Formula	Symmetry	Case	Functional	Remark	Result
cyclo[C(C(C)(CH2))CH(O)CHC(C)CHCH]* → cyclo[C(C(C)(CH2))CH(O)CC(C)CHCH]* + H* on Ru(0001)	-	-	r2SCAN+rVV10//rev-vdW-DF2	not checked against measurements	reaction energy E_rxn, non-interacting separate adsorbates 0.88 eV
α-Al2O3	R-3c	Ru on Al's site, charge -1, atom: Al with 6 O at 1.80 to 2.00 Å, 3.3 Å from the defect	r2SCAN meta-GGA	-	net Bader charge on Al in the ground state 2.51 e; Bader charge difference Δq of Al (defective minus pristine crystal) 0.00 e
the gas-phase dissociative ionization e⁻ + HfBr3 → HfBr2 + Br⁺ + 2 e⁻	-	-	B2GP-PLYP-D3(BJ)//ωB97X-D3(BJ)	not checked against measurements	thermochemical threshold Eth(0 K) 16.23 eV
oxygen interstitial (O_i) in amorphous In-Zn oxide with In:Zn = 2:1	-	at a site where it rests at charge 0 as a peroxide ion, with O bonded to Zn at 2.03 Å, In at 2.18 Å, Zn at 2.44 Å, and O bonded to Zn at 2.09 Å, In at 2.28 Å, In at 2.56 Å	r2SCAN meta-GGA	a learned potential made the glass; not checked against measurements, and a related check on crystals missed; a single hole may be bound too weakly; one site in one model	trap depth Ec − Et (0/−1) 0.00 eV; trap depth Ec − Et (−1/−2) 0.56 eV; trap level Et − Ev (0/−1) 0.94 eV; trap level Et − Ev (−1/−2) 0.38 eV
Si0.5Ge0.5(100)-(2×1), with one Cl on each dimer atom	-	etch step (*Si)2GeCl2 + Cl2(g) → (*Si)GeCl3 + *SiCl (Cl2 breaking the Ge-Si back bond; once the site has reacted with 1 Cl2), initial Ge site coordination: 2 Cl at 2.14/2.24 Å + 2 Si at 2.37/2.46 Å, A_cell = 1.22 nm²	r2SCAN+rVV10	this method missed its lab check on barriers; a lower path may exist; includes the strain of a crowded layer; one random arrangement of the alloy	activation barrier relative to the adsorbed state 0.57 eV; ETS relative to the separated reactants 0.36 eV; reverse activation energy 2.87 eV; overall barrier (largest rise from any state to a later one) 0.57 eV
O vacancy with added 2 H near the interface of amorphous SiO2 on amorphous InGaZnO4 (model 2)	-	depth in a-InGaZnO4 = 2.3 Å, relative to interface 1	HISS	one site in one model; one charge is only metastable; the glass itself may hold the carrier; the passivant doesn't stay bonded at the defect; the defect moves or rebonds away from this site; an unsure charge correction; its depth differs with its charge; the same calculation in HSE06 missed its lab check	(+4/+2) charge transition level above the VBM of amorphous InGaZnO4 3.99 eV; (+4/0) charge transition level above the VBM of amorphous InGaZnO4 3.65 eV
melt-quenched amorphous InGaZnO4 (quench rate 3 K/ps)	-	O atom (bonded to 2 In, 1 Ga and 1 Zn; 3.96 Å from the defect) at an O vacancy holding one H (charge +1; as H on metal; the missing O was bonded to 3 In and 1 Zn; nearest metals Zn at 2.0 Å, In at 2.0 Å, In at 2.7 Å, In at 3.1 Å and Ga at 3.3 Å)	r2SCAN meta-GGA	not checked against measurements; a learned potential made the glass; without the cell's charged background, about 0.2 eV higher per unit of positive charge; with the core hole its sign may differ	initial-state oxygen 1s core-electron binding energy minus its mean value in the film without defects 0.24 eV; ΔEB(O 1s, initial state) with respect to the same site in the defect-free cell -0.04 eV
a shorted capacitor of tetragonal (P4mm) KNbO3 (001) between TiC(001) electrodes	-	17 cation planes thick, ending in NbO2, rock-salt TiC strained to fit the film, abrupt single-domain model	TASK on r2SCAN+rVV10 geometries	the same calculation in HSE06 missed its lab check; the electrode is strained by up to 8.1%; sensitive to the k-mesh; carriers spilled into the film in r2SCAN+rVV10, so barriers and fields reflect a pinned band edge, not the interface	electron Schottky barrier height with polarization pointing away from the interface -0.06 eV; Schottky barrier for electrons ΦBn (P toward the contact) -0.44 eV; hole barrier height for polarization directed away from the interface 2.50 eV; hole injection barrier at the electrode to which the polarization points 2.88 eV